Simulation summary

When a Cl atom (bonded to Hf; one of 4 alike) of intact adsorbed HfCl4 on Ge(100)(2×1) with 0.5 ML OH and 0.5 ML H paired on each dimer, with OH confined to one side of the row (adsorbed at an areal density of 0.78/nm²) is calculated with r2SCAN ΔSCF on r2SCAN+rVV10 geometries (remark: not checked against measurements; at best metastable, as a reacted form is lower), the ΔBE(Cl 2p3/2) vs. Cl bonded to Hf in HfCl₄(g) is -3.10 eV, the Cl 2p3/2 binding-energy shift excluding final-state relaxation, relative to Cl bound to Hf in gaseous HfCl₄ is -1.76 eV and the final-state contribution to the Cl 2p3/2 core-level shift relative to Cl bonded to Hf in gas-phase HfCl₄ is -1.34 eV.
When a Cl atom (in Cl5Si2; bonded to Si, and to Al of the surface) of reacted Si2Cl6 (split into Cl5Si2 (on Al) and Cl (on Al)) on clean Al(111) surface (adsorbed at an areal density of 0.91/nm²) is calculated with RPBE ΔSCF on r2SCAN+rVV10 geometries (remark: not checked against measurements; other products may be lower), the Cl 2p3/2 binding energy shift relative to Cl bonded to Si in gas-phase Si₂Cl₆ (work function of the adsorbate-free surface added) is -3.00 eV.
When a Cl atom (bonded to 2 La of the surface; accepting an H bond from O) of reacted HCl (split into Cl (on La) and H (on O)) on clean h-La₂O₃(0001) surface (adsorbed at an areal density of 0.83/nm²) is calculated with PBEsol ΔSCF on r2SCAN+rVV10 geometries (remark: not checked against measurements; other products may be lower; a little less sure, as it converged slowly), the ΔBE(Cl 2p3/2) vs. Cl bonded to H in HCl(g) is -4.82 eV.
When a Cl atom (in C2H5Cl3Ta; bonded to Ta; accepting an H bond from O; one of 3 alike) of the adsorbed product of the step O-TaCl4* + BEt3 → O-TaEtCl3* + BEt2Cl (earlier: TaCl5 binds at O-H and loses Cl as HCl) on OH-terminated α-cristobalite SiO₂(101) bearing 4.9 single Si–OH groups per square nanometer (adsorbed at an areal density of 0.61/nm²) is calculated with r2SCAN ΔSCF on r2SCAN+rVV10 geometries (remark: not checked against measurements; the product may have lower forms), the ΔBE Cl 2p3/2 vs. gaseous TaCl₅ reference averaged over 5 Cl atoms bonded to Ta is -1.04 eV, the initial-state part of the Cl 2p3/2 BE shift, referenced to Cl bonded to Ta in gaseous TaCl₅, mean over 5 such atoms is -0.44 eV and the screening contribution to the Cl 2p3/2 CLS with respect to Cl bonded to Ta in TaCl₅(g), averaged over 5 such reference atoms is -0.60 eV.
We ran HSE06 ΔSCF on r2SCAN+rVV10 geometries on a Cl atom (bonded to Si, and to Si of the surface; Cl-Si 2.18 Å, Cl-surface Si 2.19 Å; one of 2 alike) of intact adsorbed Si2Cl6 on bare β-Si3N4(0001) (coverage 0.67 per nm²) (remark: not checked against measurements; the surface is metastable, as it has a lower form; partly dissociated, with a bond stretched by over 18%; at best metastable, as a reacted form is lower) and found that its ΔBE(Cl 2p3/2) vs. Cl bonded to Si in Si₂Cl₆(g) is -0.50 eV.
When a Cl atom (in Cl3Ti; bonded to Ti; accepting an H bond from O; one of 3 alike) of the adsorbed product of the step O-H* + TiCl4 → O-TiCl3* + HCl on Si0.5Ge0.5(100), with OH on each dimer's Si and H on its Ge, on alternate sides of the row (coverage 0.82 per nm²) is calculated with HSE06 ΔSCF on r2SCAN+rVV10 geometries (remark: not checked against measurements; one random arrangement of the alloy; the product may have lower forms; less sure, as electrons probably drifted into a level that the hole pulls down), the ΔBE(Cl 2p3/2) vs. Cl bonded to Ti in TiCl₄(g) is -2.07 eV.
When a Cl atom (bonded to W, and to Co and Si of the surface) of intact adsorbed WOCl4 on bare CoSi2(111), ending in a Si-Co-Si trilayer (coverage 0.91 per nm²) is calculated with PBEsol ΔSCF on r2SCAN+rVV10 geometries (remark: not checked against measurements; partly dissociated, with a bond stretched by over 18%; at best metastable, as a reacted form is lower), the Cl 2p3/2 binding energy shift relative to Cl bonded to W in gas-phase WOCl₄ (work function of the adsorbate-free surface added) is -2.22 eV.
We ran r2SCAN ΔSCF on r2SCAN+rVV10 geometries on a Cl atom (in ClMoO2; bonded to Mo) of reacted MoO2Cl2 (split into ClMoO2 (on Ni) and Cl (on Ni)) on clean Ni(111) surface (adsorbed at an areal density of 1.20/nm²) (remark: not checked against measurements; other products may be lower) and found that its Cl 2p3/2 binding energy shift relative to Cl bonded to Mo in gas-phase MoO₂Cl₂ (work function of the adsorbate-free surface added) is -3.13 eV, its Cl 2p3/2 BE shift, initial-state part (adsorbate-free surface WF added, reference: Cl bonded to Mo in gas-phase MoO₂Cl₂) is -0.69 eV and its electronic relaxation part of the work-function-corrected chlorine 2p3/2 XPS shift vs. Cl attached to Mo in MoO₂Cl₂ vapour (Φ of the adsorbate-free surface added) is -2.44 eV.
When a Cl atom (bonded to 2 Zn of the surface) of reacted SiMe3Cl (split into C3H9Si (on F) and Cl (on Zn)) on fluorinated wurtzite ZnO(10-10), with 11.9 F per nm² (coverage 0.75 per nm²) is calculated with r2SCAN ΔSCF on r2SCAN+rVV10 geometries (remark: not checked against measurements; the surface is metastable, as it has a lower form; other products may be lower), the Cl 2p3/2 binding energy minus that of Cl bonded to Si in gaseous SiMe3Cl is -0.17 eV, the initial-state part of the Cl 2p3/2 shift (relative to Cl bonded to Si in gaseous SiMe3Cl) is 1.32 eV and the final-state (screening) part of the Cl 2p3/2 shift (relative to Cl bonded to Si in gaseous SiMe3Cl) is -1.49 eV.
When a Cl atom (in Cl4W; bonded to W, and to 2 Co of the surface; Cl-W 2.43 Å, Cl-surface Co 2.49 to 2.55 Å) of reacted WCl6 (split into Cl4W (on Co) and 2 × Cl (on Co)) on clean Co(0001) surface (adsorbed at an areal density of 1.19/nm²) is calculated with r2SCAN ΔSCF on r2SCAN+rVV10 geometries (remark: not checked against measurements; other products may be lower), the Cl 2p3/2 binding energy shift relative to Cl bonded to W in gas-phase WCl₆ (work function of the adsorbate-free surface added) is -1.60 eV, the Cl 2p3/2 BE shift, initial-state part (adsorbate-free surface WF added, reference: Cl bonded to W in gas-phase WCl₆) is 0.65 eV and the electronic relaxation part of the work-function-corrected chlorine 2p3/2 XPS shift vs. Cl attached to W in WCl₆ vapour (Φ of the adsorbate-free surface added) is -2.25 eV.
When a Cl atom (bonded to W, and to 3 Mo of the surface; one of 2 alike) of intact adsorbed WOCl4 on clean Mo(110) surface (adsorbed at an areal density of 0.89/nm²) is calculated with RPBE ΔSCF on r2SCAN+rVV10 geometries (remark: not checked against measurements; partly dissociated, with a bond stretched by over 18%; at best metastable, as a reacted form is lower), the Cl 2p3/2 binding energy shift relative to Cl bonded to W in gas-phase WOCl₄ (work function of the adsorbate-free surface added) is -1.97 eV.
We ran RPBE ΔSCF on r2SCAN+rVV10 geometries on a Cl atom (in Cl2HSi; bonded to Si, and to Cu of the surface) of reacted SiHCl3 (split into Cl2HSi (on Cu) and Cl (on Cu)) on bare Cu(100) (coverage 0.99 per nm²) (remark: not checked against measurements; other products may be lower) and found that its Cl 2p3/2 binding energy shift relative to Cl bonded to Si in gas-phase SiHCl₃ (work function of the adsorbate-free surface added) is -3.17 eV.
When a Cl atom (in BCl2; bonded to B; one of 2 alike) of reacted BCl3 (split into BCl2 (on O) and Cl (on Al)) on hydroxylated α-Al2O3(0001), with 5.1 terminal OH and 5.1 bridging OH per nm² (coverage 0.73 per nm²) is calculated with r2SCAN ΔSCF on r2SCAN+rVV10 geometries (remark: not checked against measurements; other products may be lower), the ΔBE(Cl 2p3/2) vs. Cl bonded to B in BCl₃(g) is -2.01 eV, the Cl 2p3/2 binding-energy shift excluding final-state relaxation, relative to Cl bound to B in gaseous BCl₃ is -1.25 eV and the final-state contribution to the Cl 2p3/2 core-level shift relative to Cl bonded to B in gas-phase BCl₃ is -0.76 eV.
We ran PBEsol ΔSCF on r2SCAN+rVV10 geometries on a Cl atom (bonded to 4 Ta of the surface) of reacted TaCl5 (split into Cl3Ta (on Ta) and 2 × Cl (on Ta)) on clean Ta(110) surface (adsorbed at an areal density of 0.81/nm²) (remark: not checked against measurements; other products may be lower) and found that its ΔE_B(Cl 2p3/2) + Φ(adsorbate-free surface), relative to the average over 5 Cl bonded to Ta in gaseous TaCl₅ is -1.19 eV.
We ran HSE06 ΔSCF on r2SCAN+rVV10 geometries on a Cl atom (in Cl4Ta; bonded to Ta; one of 2 alike) of reacted TaCl5 (split into Cl4Ta (on Hf and O) and Cl (on Hf)) on clean monoclinic HfO₂(001) slab (adsorbed at an areal density of 0.95/nm²) (remark: not checked against measurements; the surface is metastable, as it has a lower form; other products may be lower) and found that its ΔBE Cl 2p3/2 vs. gaseous TaCl₅ reference averaged over 5 Cl atoms bonded to Ta is -2.00 eV.
When a Cl atom (in CH2AlCl; bonded to Al) of reacted AlMe2Cl (split into CH2AlCl (on C), CH3 (on C) and H (on C)) on (2×1)-reconstructed bare diamond(100) surface with unbuckled dimers (adsorbed at an areal density of 0.99/nm²) is calculated with PBEsol ΔSCF on r2SCAN+rVV10 geometries (remark: not checked against measurements; other products may be lower), the core-level Cl 2p3/2 binding-energy shift relative to Cl bonded to Al in gaseous AlMe2Cl is -0.17 eV.
We ran HSE06 ΔSCF on r2SCAN+rVV10 geometries on a Cl atom (bonded to Si; accepting 2 H bonds from O; Cl-Si 2.25 Å) of intact adsorbed SiH2Cl2 on MgO(111) after surface hydroxylation, with 13.1 OH/nm² in bridging positions (adsorbed at an areal density of 1.09/nm²) (remark: not checked against measurements; at best metastable, as a reacted form is lower; a bond of the surface opens) and found that its ΔBE(Cl 2p3/2) vs. Cl bonded to Si in SiH₂Cl₂(g) is -4.95 eV.
We ran r2SCAN ΔSCF on r2SCAN+rVV10 geometries on a Cl atom (bonded to Si, and to W of the surface; one of 2 alike) of intact adsorbed Si(nPr)Cl3 on clean W(110) surface (adsorbed at an areal density of 0.88/nm²) (remark: not checked against measurements; at best metastable, as a reacted form is lower) and found that its core-level Cl 2p3/2 binding-energy shift (relative to Cl bonded to Si in gaseous Si(nPr)Cl3, after adding the adsorbate-free surface's work function) is -0.72 eV, its initial-state part of the Cl 2p3/2 shift (relative to Cl bonded to Si in gaseous Si(nPr)Cl3, after adding the adsorbate-free surface's work function) is 1.80 eV and its final-state (screening) part of the Cl 2p3/2 shift (relative to Cl bonded to Si in gaseous Si(nPr)Cl3, after adding the adsorbate-free surface's work function) is -2.52 eV.
We ran HSE06 ΔSCF on r2SCAN+rVV10 geometries on a Cl atom (bonded to In of the surface) of reacted SiH2Cl2 (split into ClH2Si (on P) and Cl (on In)) on bare, unpassivated (110) InP (adsorbed at an areal density of 0.68/nm²) (remark: not checked against measurements; other products may be lower) and found that its ΔBE(Cl 2p3/2) vs. Cl bonded to Si in SiH₂Cl₂(g) is -3.91 eV.
When a Cl atom (bonded to Si of the surface) of reacted BCl3 (split into BCl2 (on C and Si) and Cl (on Si)) on bare 4H-SiC(11-20) (coverage 0.93 per nm²) is calculated with HSE06 ΔSCF on r2SCAN+rVV10 geometries (remark: not checked against measurements; other products may be lower), the ΔBE(Cl 2p3/2) vs. Cl bonded to B in BCl₃(g) is -2.75 eV.
When a Cl atom (bonded to Si, and to Rh of the surface; one of 2 alike) of intact adsorbed SiMeCl3 on clean Rh(111) surface (adsorbed at an areal density of 1.01/nm²) is calculated with r2SCAN ΔSCF on r2SCAN+rVV10 geometries (remark: not checked against measurements; at best metastable, as a reacted form is lower), the core-level Cl 2p3/2 binding-energy shift (relative to Cl bonded to Si in gaseous SiMeCl3, after adding the adsorbate-free surface's work function) is -0.90 eV, the initial-state part of the Cl 2p3/2 shift (relative to Cl bonded to Si in gaseous SiMeCl3, after adding the adsorbate-free surface's work function) is 1.59 eV and the final-state (screening) part of the Cl 2p3/2 shift (relative to Cl bonded to Si in gaseous SiMeCl3, after adding the adsorbate-free surface's work function) is -2.49 eV.
When a Cl atom (bonded to B, and to Ta of the surface; one of 2 alike) of intact adsorbed BCl3 on bare cubic TaN(100), distorted (coverage 0.65 per nm²) is calculated with RPBE ΔSCF on r2SCAN+rVV10 geometries (remark: not checked against measurements; the thin slab distorts; the surface is metastable, as it has a lower form; the slab is probably too thin, so it may be 0.4 eV off; a bond of the surface opens), the Cl 2p3/2 binding energy shift relative to Cl bonded to B in gas-phase BCl₃ (work function of the adsorbate-free surface added) is -3.21 eV.
We ran PBEsol ΔSCF on r2SCAN+rVV10 geometries on a Cl atom (in Cl3Si; bonded to Si, and to Ti of the surface; one of 2 alike) of the adsorbed product of the step SiCl3* → SiCl2* + Cl* (earlier: Si2Cl6 dissociates at its bond to SiCl3; SiCl3 = trichlorosilyl) on bare, unpassivated (100) TiN (adsorbed at an areal density of 0.86/nm²) (remark: not checked against measurements; the program warned about the relaxation's electronic state; the product may have lower forms) and found that its Cl 2p3/2 binding energy shift relative to Cl bonded to Si in gas-phase Si₂Cl₆ (work function of the adsorbate-free surface added) is -3.84 eV.
When a Cl atom (bonded to Ga of the surface) of reacted SiH2Cl2 (split into ClH2Si (on As) and Cl (on Ga)) on bare, unpassivated (110) In₀.₅Ga₀.₅As (adsorbed at an areal density of 0.69/nm²) is calculated with PBEsol ΔSCF on r2SCAN+rVV10 geometries (remark: not checked against measurements; the alloy is an ordered stand-in; other products may be lower), the ΔBE(Cl 2p3/2) vs. Cl bonded to Si in SiH₂Cl₂(g) is -3.64 eV.
We ran r2SCAN ΔSCF on r2SCAN+rVV10 geometries on a Cl atom (bonded to Al) of intact adsorbed AlMe2Cl on Si(100)-(2×1):F with F–Si–Si–F dimers (adsorbed at an areal density of 0.85/nm²) (remark: not checked against measurements; at best metastable, as a reacted form is lower) and found that its core-level Cl 2p3/2 binding-energy shift relative to Cl bonded to Al in gaseous AlMe2Cl is -0.98 eV, its initial-state part of the Cl 2p3/2 shift (relative to Cl bonded to Al in gaseous AlMe2Cl) is 1.02 eV and its final-state (screening) part of the Cl 2p3/2 shift (relative to Cl bonded to Al in gaseous AlMe2Cl) is -2.00 eV.
We ran r2SCAN ΔSCF on r2SCAN+rVV10 geometries on a Cl atom (bonded to Cu of the surface) of reacted SiCl4 (split into Cl3Si (on Cu and O) and Cl (on Cu)) on bare Cu2O(111) (coverage 0.81 per nm²) (remark: not checked against measurements; another termination may be more stable; the surface is metastable, as it has a lower form; includes a rearrangement of the slab; other products may be lower) and found that its ΔBE(Cl 2p3/2) vs. Cl bonded to Si in SiCl₄(g) is -3.63 eV, its Cl 2p3/2 binding-energy shift excluding final-state relaxation, relative to Cl bound to Si in gaseous SiCl₄ is -1.27 eV and its final-state contribution to the Cl 2p3/2 core-level shift relative to Cl bonded to Si in gas-phase SiCl₄ is -2.36 eV.
We ran r2SCAN ΔSCF on r2SCAN+rVV10 geometries on a Cl atom (in Cl3Ti; bonded to Ti) of the adsorbed product of the step TiCl4 → TiCl3* + Cl* on clean Pt(111) surface (adsorbed at an areal density of 0.94/nm²) (remark: not checked against measurements; the program warned about the relaxation's electronic state; the product may have lower forms) and found that its Cl 2p3/2 binding energy shift relative to Cl bonded to Ti in gas-phase TiCl₄ (work function of the adsorbate-free surface added) is -2.26 eV, its Cl 2p3/2 BE shift, initial-state part (adsorbate-free surface WF added, reference: Cl bonded to Ti in gas-phase TiCl₄) is -0.17 eV and its electronic relaxation part of the work-function-corrected chlorine 2p3/2 XPS shift vs. Cl attached to Ti in TiCl₄ vapour (Φ of the adsorbate-free surface added) is -2.09 eV.
When a Cl atom (in Cl3Ti; bonded to Ti) of the adsorbed product of the step TiCl4 → TiCl3* + Cl* on bare Ir(111) (coverage 0.98 per nm²) is calculated with RPBE ΔSCF on r2SCAN+rVV10 geometries (remark: not checked against measurements; the product may have lower forms), the Cl 2p3/2 binding energy shift relative to Cl bonded to Ti in gas-phase TiCl₄ (work function of the adsorbate-free surface added) is -2.41 eV.
We ran PBEsol ΔSCF on r2SCAN+rVV10 geometries on a Cl atom (in Cl3Si; bonded to Si; Cl-Si 2.10 Å) of reacted SiCl4 (split into Cl3Si (on O) and Cl (on In)) on pristine bixbyite-type In₂O₃(111) (adsorbed at an areal density of 0.56/nm²) (remark: not checked against measurements; other products may be lower) and found that its ΔBE(Cl 2p3/2) vs. Cl bonded to Si in SiCl₄(g) is -0.99 eV.
When a Cl atom (in BCl2; bonded to B, and to Zr of the surface; one of 2 alike) of the adsorbed product of the step O-H* + BCl3 → O-BCl2* + HCl on surface-hydroxylated m-ZrO₂(1̄11) (4.5 OH_br/nm²) (adsorbed at an areal density of 0.75/nm²) is calculated with HSE06 ΔSCF on r2SCAN+rVV10 geometries (remark: not checked against measurements; the product may have lower forms), the ΔBE(Cl 2p3/2) vs. Cl bonded to B in BCl₃(g) is -3.23 eV.
We ran PBEsol ΔSCF on r2SCAN+rVV10 geometries on a Cl atom (in Cl3Si; bonded to Si, and to Al of the surface; Cl-Si 2.14 Å, Cl-surface Al 2.42 Å) of the adsorbed product of the step Si2Cl6 → SiCl3* + SiCl3* (SiCl3 = trichlorosilyl) on bare, unpassivated (101̄0) AlN (adsorbed at an areal density of 1.08/nm²) (remark: not checked against measurements; the product may have lower forms) and found that its ΔBE(Cl 2p3/2) vs. Cl bonded to Si in Si₂Cl₆(g) is -0.71 eV.
We ran r2SCAN ΔSCF on r2SCAN+rVV10 geometries on a Cl atom (in Cl3Ti; bonded to Ti, and to 2 Y of the surface; one of 2 alike) of the adsorbed product of the step O-H* + TiCl4 → O-TiCl3* + HCl on surface-hydroxylated bixbyite-structured Y₂O₃(111) bearing 3.1 bridge-bonded OH per nm² (adsorbed at an areal density of 0.52/nm²) (remark: not checked against measurements; the product may have lower forms) and found that its ΔBE(Cl 2p3/2) vs. Cl bonded to Ti in TiCl₄(g) is -3.31 eV, its Cl 2p3/2 binding-energy shift excluding final-state relaxation, relative to Cl bound to Ti in gaseous TiCl₄ is -2.37 eV and its final-state contribution to the Cl 2p3/2 core-level shift relative to Cl bonded to Ti in gas-phase TiCl₄ is -0.94 eV.